Relaxed structures from a DFT study of Zn on Ga's site at the Ga core of the 30° Shockley partial in GaP (F-43m)

They can include metastable forms and reference structures, such as a clean host or a free molecule. Learned potentials proposed many of the starting structures, and made any amorphous part.

The defect in the dipole's cell (Ga287P288Zn, charge -1), relaxed in r2SCAN:
576
Lattice="20.6184 -18.908 0.9328 19.5518 18.908 -0.8187 0 0 15.4207" pbc="T T T"
P 12.016 9.046 -0.342
Ga 27.62 9.827 -0.277
P 16.535 5.896 -0.173
Ga 25.444 6.67 -0.198
P 18.741 9.032 -0.156
P 25.41 9.031 -0.201
Ga 14.261 9.825 -0.222
Ga 20.969 9.813 -0.151
P 14.286 12.19 -0.197
P 21.073 2.74 -0.065
Ga 16.601 3.539 -0.109
Ga 23.297 3.521 -0.091
P 23.225 5.884 -0.145
Ga 18.769 6.673 -0.143
P 20.969 12.175 -0.117
Ga 16.528 12.971 -0.125
Ga 23.189 12.959 -0.145
P 23.212 15.32 -0.072
Ga 21.184 0.38 0.047
P 16.592 15.332 -0.043
Ga 18.832 16.133 -0.018
P 12.471 -0.441 0.141
Ga 14.627 0.397 0.053
Ga 25.82 -2.714 0.231
Ga 12.493 -2.808 0.278
P 28.169 -6.666 0.389
P 30.42 -3.443 0.39
Ga 10.315 -6.06 0.451
Ga 30.408 -5.821 0.481
P 10.346 -3.744 0.457
P 8.069 -6.737 0.571
Ga 5.863 -2.788 0.688
Ga 32.683 -2.701 0.828
P 5.907 -0.41 0.823
Ga 3.759 0.426 0.928
P 39.644 -0.406 1.059
Ga 37.437 0.394 1.116
P 32.86 -0.356 1.228
P 4.058 2.775 1.155
Ga 6.328 3.546 1.219
P 6.384 5.908 1.319
Ga 33.148 3.594 1.438
P 33.196 5.948 1.474
Ga 8.639 6.667 1.5
P 9.214 -0.601 1.616
P 10.986 2.698 1.626
P 30.942 2.872 1.599
Ga 28.756 6.724 1.606
P 28.742 9.075 1.631
Ga 10.895 9.865 1.56
Ga 13.215 3.531 1.734
Ga 26.63 3.536 1.747
P 13.163 5.892 1.66
P 26.555 5.905 1.726
Ga 15.403 6.678 1.74
P 15.387 9.039 1.718
Ga 24.301 9.811 1.735
P 17.725 2.746 1.842
P 24.413 2.742 1.839
Ga 19.953 3.527 1.85
P 19.886 5.887 1.793
Ga 22.113 6.667 1.782
P 22.08 9.028 1.773
Ga 17.624 9.82 1.77
P 17.637 12.182 1.804
P 24.294 12.17 1.765
Ga 19.868 12.969 1.821
P 28.873 -0.413 1.869
Ga 24.541 0.373 1.916
P 19.919 15.331 1.902
Ga 22.144 16.131 1.884
P 15.649 -0.4 2.034
P 22.318 -0.402 1.98
Ga 11.305 0.375 1.995
Ga 17.862 0.391 1.992
P 18.009 -16.143 2.119
Ga 20.229 -15.344 2.089
P 20.232 -3.544 2.108
Ga 15.778 -2.759 2.134
Ga 22.459 -2.757 2.107
P 20.294 -12.983 2.164
Ga 15.857 -12.186 2.221
Ga 22.524 -12.195 2.175
P 15.865 -9.828 2.245
P 22.548 -9.834 2.202
Ga 18.085 -9.045 2.203
Ga 24.784 -9.048 2.246
P 18.065 -6.686 2.187
P 24.778 -6.689 2.22
Ga 20.289 -5.901 2.172
P 13.572 -3.561 2.223
P 26.976 -3.532 2.194
Ga 30.91 0.608 2.244
Ga 13.611 -5.922 2.263
Ga 27.014 -5.885 2.289
Ga 9.19 -2.89 2.309
Ga 29.212 -2.688 2.253
P 29.279 -9.862 2.392
Ga 11.416 -9.077 2.371
P 11.403 -6.725 2.399
P 31.533 -6.666 2.444
Ga 6.956 -5.961 2.511
P 6.974 -3.607 2.562
Ga 7.214 0.393 2.631
Ga 33.784 -5.908 2.653
P 33.838 -3.548 2.735
Ga 36.101 -2.776 2.826
P 2.734 -0.407 2.861
Ga 0.534 0.404 2.917
P 36.336 -0.417 3.026
Ga 34.137 0.36 3.12
P 7.499 2.712 3.134
P 34.244 2.752 3.323
Ga 32.091 6.715 3.422
Ga 9.779 3.448 3.478
Ga 29.88 3.682 3.539
P 9.774 5.837 3.46
P 29.854 6.012 3.535
P 12.016 9.043 3.514
Ga 12.014 6.666 3.562
Ga 14.259 9.829 3.634
Ga 27.631 9.833 3.575
P 14.351 2.742 3.704
P 27.723 2.744 3.684
Ga 16.591 3.528 3.75
P 16.529 5.888 3.683
P 23.23 5.888 3.709
Ga 18.765 6.67 3.713
Ga 25.448 6.682 3.654
P 18.742 9.032 3.699
P 25.415 9.043 3.655
Ga 20.971 9.816 3.704
P 14.279 12.195 3.661
P 20.98 12.18 3.737
Ga 16.521 12.972 3.734
Ga 23.205 12.969 3.71
Ga 27.821 0.347 3.808
P 21.077 2.743 3.787
Ga 23.298 3.524 3.754
P 16.576 15.332 3.822
P 23.257 15.336 3.78
Ga 18.813 16.131 3.842
P 19 -0.402 3.914
P 25.608 -0.404 3.901
Ga 14.475 0.392 3.932
Ga 21.21 0.385 3.893
P 21.332 -16.137 4.01
Ga 23.569 -15.338 4.022
Ga 19.115 -2.759 4.026
P 12.23 -0.417 4.04
Ga 16.897 -15.351 4.064
P 16.959 -12.985 4.132
P 23.64 -12.978 4.106
Ga 19.179 -12.195 4.1
P 19.197 -9.833 4.128
Ga 21.425 -9.047 4.126
P 21.41 -6.687 4.108
Ga 16.952 -5.907 4.117
Ga 23.644 -5.903 4.132
P 16.9 -3.549 4.058
P 23.589 -3.547 4.059
Ga 12.439 -2.771 4.138
Ga 25.823 -2.75 4.087
Ga 25.882 -12.196 4.17
P 25.916 -9.83 4.187
Ga 14.755 -9.054 4.184
P 14.737 -6.697 4.175
P 28.173 -6.665 4.243
P 30.448 -3.454 4.247
P 12.544 -9.847 4.266
Ga 28.16 -9.039 4.293
Ga 10.259 -5.903 4.315
Ga 30.417 -5.833 4.339
P 10.221 -3.509 4.327
P 8.06 -6.718 4.426
Ga 5.935 -2.789 4.537
P 6.188 -0.421 4.633
Ga 32.73 -2.737 4.673
Ga 31.011 0.626 4.721
Ga 3.941 0.399 4.75
P 39.581 -0.407 4.931
Ga 37.379 0.398 4.998
P 4.089 2.762 5
P 33.063 -0.416 5.072
Ga 6.346 3.535 5.06
P 6.394 5.901 5.163
Ga 33.181 3.605 5.275
P 33.206 5.956 5.331
Ga 8.643 6.666 5.349
P 30.986 2.873 5.425
Ga 10.896 9.862 5.416
P 10.942 2.674 5.506
P 13.151 5.875 5.519
Ga 28.752 6.731 5.485
P 28.739 9.079 5.493
Ga 13.194 3.507 5.599
Ga 26.614 3.533 5.601
P 19.887 5.887 5.647
P 26.554 5.9 5.575
Ga 15.395 6.668 5.594
Ga 22.113 6.665 5.635
P 15.384 9.032 5.571
P 22.079 9.026 5.628
Ga 17.622 9.815 5.623
Ga 24.299 9.807 5.592
P 24.288 12.165 5.627
P 29.07 -0.341 5.735
P 17.73 2.747 5.694
P 24.401 2.744 5.694
Ga 19.956 3.528 5.703
P 17.64 12.178 5.655
Ga 19.87 12.968 5.672
P 19.925 15.331 5.746
Ga 22.151 16.137 5.723
P 15.67 -0.405 5.832
P 22.302 -0.405 5.846
Ga 17.876 0.391 5.815
Ga 24.512 0.382 5.814
Ga 20.22 -15.341 5.946
P 17.996 -16.141 5.978
P 20.29 -12.98 6.02
Ga 22.52 -12.187 6.031
P 18.065 -6.684 6.048
Ga 20.289 -5.902 6.031
P 13.574 -3.567 6.044
P 20.231 -3.544 5.969
Ga 15.779 -2.763 5.973
Ga 22.457 -2.76 5.968
Ga 11.175 0.366 6.045
Ga 15.865 -12.181 6.075
P 15.868 -9.824 6.105
P 22.55 -9.827 6.058
Ga 18.087 -9.043 6.061
Ga 24.788 -9.041 6.103
P 24.786 -6.678 6.075
Ga 13.615 -5.926 6.103
Ga 27.028 -5.878 6.143
P 26.999 -3.515 6.051
Ga 29.241 -2.673 6.09
P 29.281 -9.863 6.246
Ga 11.416 -9.082 6.193
P 11.406 -6.731 6.19
P 31.533 -6.67 6.304
Ga 6.95 -5.972 6.378
Ga 9.157 -2.887 6.377
Ga 33.783 -5.908 6.519
P 6.949 -3.623 6.456
P 33.83 -3.546 6.616
P 2.766 -0.399 6.65
Ga 36.088 -2.766 6.694
Ga 0.561 0.405 6.723
Ga 7.082 0.411 6.685
P 36.275 -0.403 6.923
Ga 34.061 0.416 7.044
P 7.461 2.74 7.012
P 9.155 -0.595 7.063
P 34.236 2.783 7.19
Ga 9.756 3.467 7.348
P 9.766 5.849 7.318
Ga 32.085 6.723 7.277
Ga 29.892 3.591 7.38
P 29.869 5.952 7.384
Ga 12.011 6.667 7.418
P 12.017 9.042 7.368
Ga 27.62 9.826 7.434
P 27.708 2.772 7.54
P 16.534 5.896 7.537
Ga 25.443 6.666 7.512
P 25.41 9.027 7.509
Ga 14.262 9.824 7.488
P 14.288 12.188 7.514
Ga 27.889 0.418 7.622
P 14.373 2.742 7.556
P 21.072 2.741 7.645
Ga 16.6 3.539 7.601
Ga 23.293 3.524 7.619
P 23.223 5.885 7.565
Ga 18.768 6.673 7.568
P 18.74 9.033 7.555
Ga 20.968 9.814 7.56
P 20.969 12.175 7.594
Ga 16.529 12.97 7.585
Ga 23.188 12.961 7.566
P 23.211 15.321 7.638
P 25.669 -0.39 7.734
P 16.595 15.331 7.668
Ga 18.834 16.133 7.693
P 18.966 -0.399 7.775
Ga 14.626 0.397 7.764
Ga 21.185 0.382 7.758
P 21.34 -16.137 7.855
Ga 16.9 -15.346 7.926
Ga 23.578 -15.34 7.865
P 16.884 -3.543 7.915
P 23.599 -3.54 7.914
Ga 19.103 -2.756 7.883
Ga 25.834 -2.742 7.942
P 12.47 -0.442 7.852
P 16.96 -12.981 7.99
P 23.643 -12.98 7.952
Ga 19.181 -12.193 7.957
Ga 25.888 -12.205 8.018
P 19.201 -9.831 7.984
P 25.917 -9.836 8.041
Ga 14.745 -9.05 8.04
Ga 21.429 -9.044 7.983
P 14.722 -6.69 8.033
P 21.417 -6.684 7.964
Ga 16.941 -5.903 7.974
Ga 23.65 -5.898 7.987
Ga 12.492 -2.808 7.988
P 12.525 -9.825 8.122
Ga 28.16 -9.045 8.148
P 28.169 -6.668 8.1
P 30.429 -3.45 8.103
Ga 10.314 -6.061 8.161
Ga 30.411 -5.833 8.194
P 10.345 -3.744 8.167
P 8.068 -6.739 8.281
Ga 5.862 -2.788 8.399
Ga 32.695 -2.701 8.537
P 5.907 -0.41 8.534
Ga 3.758 0.426 8.639
P 39.648 -0.406 8.769
Ga 37.443 0.395 8.826
P 32.874 -0.356 8.932
P 4.058 2.775 8.866
Ga 6.327 3.546 8.93
P 6.384 5.907 9.03
Ga 33.16 3.599 9.149
P 33.198 5.951 9.186
Ga 8.639 6.666 9.211
P 9.214 -0.601 9.327
P 10.985 2.698 9.336
P 30.95 2.887 9.315
Ga 28.757 6.725 9.322
P 28.741 9.074 9.341
Ga 10.896 9.86 9.27
Ga 13.215 3.531 9.445
P 13.162 5.892 9.371
P 26.558 5.899 9.433
P 15.387 9.039 9.429
Ga 24.3 9.812 9.444
Ga 26.622 3.531 9.493
P 19.885 5.887 9.503
Ga 15.403 6.677 9.451
Ga 22.112 6.667 9.494
P 22.08 9.028 9.483
Ga 17.624 9.82 9.481
P 17.638 12.182 9.515
P 24.294 12.171 9.474
Ga 19.868 12.969 9.532
P 28.89 -0.387 9.594
P 17.724 2.747 9.552
P 24.408 2.744 9.552
Ga 19.952 3.528 9.562
P 19.919 15.331 9.613
Ga 22.144 16.132 9.595
P 15.648 -0.4 9.744
P 22.327 -0.402 9.687
Ga 11.305 0.375 9.706
Ga 17.861 0.391 9.702
Ga 24.547 0.384 9.659
P 18.011 -16.142 9.83
Ga 20.231 -15.343 9.799
P 20.234 -3.542 9.818
Ga 15.777 -2.759 9.844
Ga 22.462 -2.758 9.823
P 20.295 -12.982 9.874
Ga 15.859 -12.184 9.931
Ga 22.526 -12.194 9.885
P 22.55 -9.832 9.913
Ga 18.086 -9.044 9.913
P 18.066 -6.685 9.898
P 24.779 -6.686 9.931
Ga 20.291 -5.9 9.883
P 13.571 -3.561 9.933
P 26.977 -3.531 9.913
P 15.866 -9.826 9.955
Ga 24.786 -9.047 9.957
Ga 13.61 -5.922 9.974
Ga 27.018 -5.89 10.002
Ga 9.189 -2.89 10.019
Ga 29.212 -2.702 9.955
Ga 30.947 0.629 9.952
P 29.28 -9.863 10.104
Ga 11.416 -9.078 10.082
P 11.403 -6.726 10.109
P 31.536 -6.671 10.154
Ga 6.956 -5.961 10.221
P 6.974 -3.607 10.272
Ga 7.214 0.393 10.341
Ga 33.786 -5.91 10.363
P 33.841 -3.549 10.446
Ga 36.104 -2.777 10.536
P 2.734 -0.406 10.572
Ga 0.535 0.404 10.629
P 36.343 -0.418 10.735
Ga 34.147 0.36 10.83
P 7.499 2.712 10.845
P 34.246 2.752 11.035
Ga 32.091 6.716 11.135
Ga 9.779 3.448 11.189
P 9.774 5.837 11.171
P 29.855 6.013 11.25
P 12.016 9.043 11.225
Ga 29.881 3.684 11.262
Ga 12.014 6.665 11.273
Ga 14.259 9.829 11.345
Ga 27.631 9.833 11.287
P 14.35 2.742 11.414
P 27.723 2.751 11.413
P 16.529 5.888 11.393
P 23.23 5.887 11.419
Ga 18.765 6.67 11.425
Ga 25.447 6.684 11.364
P 18.742 9.032 11.41
P 25.414 9.043 11.361
Ga 20.971 9.816 11.415
P 14.279 12.195 11.372
P 20.98 12.18 11.447
Ga 16.52 12.972 11.445
Ga 23.205 12.969 11.42
P 21.076 2.743 11.497
Ga 16.591 3.528 11.461
Ga 23.297 3.523 11.48
P 16.576 15.333 11.534
P 23.257 15.336 11.49
P 19.001 -0.402 11.62
P 25.612 -0.4 11.627
Ga 14.475 0.392 11.643
Ga 21.211 0.385 11.605
Ga 27.824 0.357 11.563
Ga 18.812 16.131 11.553
P 21.332 -16.136 11.721
Ga 23.569 -15.338 11.733
Ga 19.115 -2.759 11.737
Ga 16.898 -15.35 11.774
P 16.96 -12.984 11.843
P 23.64 -12.978 11.816
Ga 19.18 -12.195 11.81
P 19.198 -9.832 11.838
Ga 21.426 -9.046 11.837
P 21.411 -6.686 11.819
Ga 16.952 -5.907 11.827
Ga 23.644 -5.902 11.845
P 16.9 -3.548 11.767
P 23.59 -3.545 11.773
Ga 12.439 -2.771 11.848
Ga 25.824 -2.747 11.812
P 12.23 -0.417 11.75
Ga 25.882 -12.195 11.88
P 25.916 -9.83 11.898
Ga 14.756 -9.053 11.895
P 14.737 -6.697 11.885
P 12.544 -9.846 11.977
Ga 28.16 -9.039 12.004
P 28.172 -6.664 11.956
Ga 10.259 -5.902 12.025
Ga 30.417 -5.832 12.044
P 10.221 -3.509 12.037
P 30.444 -3.454 11.951
P 8.06 -6.718 12.136
Ga 5.935 -2.788 12.248
P 6.188 -0.42 12.344
Ga 32.728 -2.734 12.379
Ga 31.002 0.604 12.429
Ga 3.94 0.399 12.461
P 39.58 -0.407 12.642
Ga 37.377 0.397 12.711
P 4.089 2.762 12.711
P 33.066 -0.415 12.774
Ga 6.346 3.535 12.77
P 6.394 5.901 12.873
Ga 33.173 3.603 12.986
P 33.206 5.954 13.043
P 30.985 2.86 13.137
Ga 8.643 6.667 13.059
Ga 10.895 9.866 13.125
P 10.943 2.674 13.216
P 13.151 5.876 13.23
Ga 28.751 6.733 13.202
P 28.74 9.081 13.203
Ga 13.195 3.508 13.309
Ga 26.618 3.546 13.343
P 26.55 5.911 13.282
Ga 15.395 6.668 13.305
Ga 22.115 6.665 13.347
P 15.384 9.033 13.282
P 22.079 9.026 13.338
Ga 17.622 9.816 13.334
Ga 24.3 9.807 13.302
P 24.288 12.164 13.336
P 29.086 -0.322 13.447
P 17.73 2.747 13.404
P 24.404 2.74 13.407
Ga 19.957 3.526 13.415
P 19.888 5.886 13.357
P 17.64 12.178 13.366
Ga 19.87 12.968 13.382
Ga 22.15 16.137 13.434
P 15.671 -0.405 13.541
Ga 17.877 0.39 13.524
P 19.925 15.331 13.457
P 22.298 -0.405 13.553
Ga 24.514 0.372 13.56
P 17.995 -16.141 13.689
Ga 20.219 -15.341 13.657
P 20.29 -12.98 13.731
Ga 22.52 -12.187 13.742
Ga 20.288 -5.902 13.741
P 20.229 -3.545 13.679
Ga 15.78 -2.763 13.683
Ga 22.455 -2.759 13.684
Ga 15.864 -12.182 13.786
P 15.867 -9.824 13.815
P 22.55 -9.826 13.768
Ga 18.086 -9.043 13.771
Ga 24.788 -9.039 13.814
P 18.064 -6.685 13.758
P 24.787 -6.677 13.787
Ga 13.615 -5.926 13.813
P 13.575 -3.566 13.754
P 26.999 -3.506 13.768
Ga 29.237 -2.64 13.785
Ga 11.175 0.366 13.755
Ga 11.417 -9.08 13.904
P 11.406 -6.73 13.9
Ga 27.027 -5.867 13.856
P 29.281 -9.862 13.956
P 31.53 -6.666 14.013
Ga 6.95 -5.972 14.089
Ga 9.157 -2.887 14.087
Ga 33.78 -5.906 14.229
P 6.949 -3.623 14.167
P 33.825 -3.545 14.326
Ga 36.083 -2.765 14.404
P 2.765 -0.399 14.361
Ga 0.56 0.404 14.434
Ga 7.083 0.411 14.396
P 36.266 -0.402 14.635
P 7.461 2.74 14.722
P 9.156 -0.594 14.774
Ga 34.048 0.416 14.757
P 34.231 2.783 14.901
P 9.766 5.85 15.028
Ga 32.084 6.727 14.987
Ga 9.756 3.468 15.058
Ga 29.863 3.586 15.089
P 29.876 5.952 15.093
Ga 12.01 6.669 15.129
P 27.703 2.766 15.244
Zn 27.888 0.428 15.322
P 14.374 2.742 15.267
P 18.964 -0.4 15.485
P 25.68 -0.383 15.45
P 21.339 -16.137 15.566
Ga 16.895 -15.348 15.637
Ga 23.577 -15.34 15.576
P 16.883 -3.543 15.625
P 23.595 -3.548 15.624
Ga 19.102 -2.757 15.593
P 16.958 -12.983 15.701
P 23.643 -12.98 15.662
Ga 19.179 -12.195 15.668
Ga 25.887 -12.204 15.728
P 19.199 -9.834 15.694
Ga 21.426 -9.047 15.693
P 14.723 -6.689 15.744
P 21.413 -6.689 15.674
Ga 16.941 -5.902 15.684
Ga 23.644 -5.9 15.698
P 12.527 -9.822 15.833
P 25.917 -9.836 15.751
Ga 14.746 -9.048 15.751
Ga 28.159 -9.041 15.857
